compound	symmetry	system	theory	remark	result
an O vacancy holding one H in amorphous Ga2O3	-	charge 0, with H bonded to Ga at 1.69 Å, Ga at 1.93 Å, Ga at 2.06 Å, and 2.42 Å from the nearest O	r2SCAN	a learned potential made the glass	Bader charge of H -0.44 e
hydroxylated monoclinic HfO2(-111), with 2.3 terminal OH and 2.3 bridging OH per nm²	-	C atom (bonded to 2 H and 2 C; one of 2 alike) of intact adsorbed BuOH, coverage 0.76 per nm²	r²SCAN on r²SCAN+rVV10 geometries	-	Bader charge of C (ground state) 0.06 e; Bader charge of C (with the core hole, counting its charge) -1.06 e; adsorbate's gain of Bader electrons with the core hole (which overstates the charge transfer) 0.10
PF3 adsorbed on Rh(211)	-	-	RPBE//rev-vdW-DF2	the same calculation in rev-vdW-DF2 missed its lab check on binding energies	harmonic free energy of adsorption at 10 Pa (200 °C) -0.10 eV; harmonic free energy of adsorption at 10 Pa (300 °C) 0.14 eV; harmonic free energy of adsorption at 10 Pa (400 °C) 0.39 eV
N2O(a) → NO(a) + N(a) on the Co(0001) facet	-	-	optB88-vdW//rev-vdW-DF2	the same calculation in rev-vdW-DF2 missed its lab check	activation barrier from the adsorbed reactant 0.32 eV; energy of the transition state relative to the gas-phase reactant -0.50 eV
O(2×2)/Ru(0001) surface with hcp-site O at 1/4 ML coverage	-	C atom (bonded to 3 H and C; 2.4 Å above the adsorbate-free surface's top heavy atom) of intact adsorbed Si(OEt)4, surface coverage 0.99 nm⁻²	PBEsol ΔSCF on r²SCAN+rVV10 geometries	its lab check passed, but had no case like this; the hole is probably overscreened in this small cell	core-level C 1s binding energy (from the Fermi level, calibrated to one measured line) 284.72 eV
antiparallel bilayer of SnS2 on HfS2 midway between AbC AcB and AbC BaC stacking	-	site order bottom to top, uppercase = anion, coherently strained layers	rev-vdW-DF2	not checked against measurements	electrostatic potential step (vacuum above minus below) -8.4 mV
amorphous gallium-zinc oxide (2:1 Ga:Zn)	-	O atom (bonded to 2 Ga; 1.45 Å from the defect) at interstitial H (charge +1; as a hydroxyl; nearest metals Ga at 2.2 Å, Ga at 2.3 Å, Ga at 2.6 Å, Ga at 2.8 Å and Ga at 3.4 Å)	r2SCAN	such values missed their lab check; a learned potential made the glass	quadrupole coupling C_Q of ¹⁷O -5.11 MHz; field-gradient asymmetry η 0.76
amorphous indium-gallium oxide (2:1 In:Ga)	-	In atom (bonded to 6 O; 3.03 Å from the defect) at interstitial H (charge +1; as a hydroxyl; nearest metals In at 2.4 Å, In at 2.6 Å, In at 2.7 Å, In at 2.7 Å and Ga at 2.9 Å)	r2SCAN	not checked against measurements; a learned potential made the glass; without the cell's charged background, about 0.2 eV higher per unit of positive charge; with the core hole its sign may differ	initial-state In 1s binding-energy shift (relative to its element's mean in the defect-free film) 0.13 eV; initial-state In 1s binding-energy shift (relative to the same atom without the defect) 0.11 eV
wurtzite ZnO	P63mc	vacancy of O next to a vacancy of O, charge +1, spin 1/2, about C1 symmetry, nucleus: O with 4 Zn at 1.93 to 2.01 Å, 3.22 Å from the atom with the most spin	PBEsol on HSE06 geometries	this charge is never the stable one	isotropic ¹⁷O hyperfine coupling a -19.0 MHz; axial ¹⁷O hyperfine coupling b (A∥ = a + 2b) -3.94 MHz; quadrupole coupling eQVzz/h of ¹⁷O -0.84 MHz; net spin on the atom (in its Voronoi cell) 0.028 electrons
AlHI(a) → AlH(a) + I(a) on IrAl(110)-Al/Ir	-	-	RPBE//rev-vdW-DF2	a bond is so stretched that an adsorbate may be little more than its pieces; the barrier may be far too high, as the path may not begin at the reactant's lowest pose; DFT didn't follow the whole path; the saddle is mainly another motion than the bond's breaking	activation barrier from the adsorbed reactant 1.01 eV
single Co adatom on the Cu(100) surface whose outermost layer is one-quarter Si	-	-	transition-state theory on r²SCAN+rVV10	not checked against measurements; the adatom is metastable, as it's lower once it enters or rearranges the surface; the added element's arrangement is assumed	rate per path of hopping in the easiest direction (25 °C) 0.00051 s⁻¹; rate per path of hopping in the easiest direction (100 °C) 0.83 s⁻¹; rate per path of hopping in the easiest direction (250 °C) 3800 s⁻¹; rate per path of hopping in the easiest direction (400 °C) 410000 s⁻¹
borosilicate glass B-O scission by HF2⁻ (aqueous, cluster model B(OH)2-OSi(OH)3)	-	3 additional explicit water molecules, 1 M etchant, associative mechanism	ωB97M-V/SMD//B3LYP-D4	this method missed its lab check	electronic energy of the product complex relative to the separated reactants -65.7 kJ/mol